DFT-PBEsol run on Cu2NiCo [P3m1, trigonal], Al on the Ni site (Al_Ni) (next to 6 Cu and 6 Ni), with 25% aluminum finished: lattice constant a = 2.511 Å, length of lattice vector c = 16.26 Å, doped-site bond distance d_avg, averaged over the 12 nearest neighbours = 2.538 Å, change in average atomic volume = 2.490 %
DFT-HSE06 run on BaSbAsO6 [P312], neutral As interstitial, 27-atom cell finished: calculated largest Eg near the Fermi energy = 3.339 eV, calculated energy of the lowest unoccupied state relative to the highest occupied state = 0.000 eV
DFT-HSE06 run on Cu3YMg3, film with its surfaces parallel to the (0001) planes, about 9 Å thick, orientation given in the ordered crystal's axes, with cadmium in place of the outermost magnesium finished: electronic density of states near the Fermi level (within about 0.2 eV) = 0.444 states/eV per atom
DFT-PBEsol run on Ir3NiSi2 [Pmc21] finished: electronic density of states near the Fermi level (within about 0.4 eV) = 0.575 states/eV per atom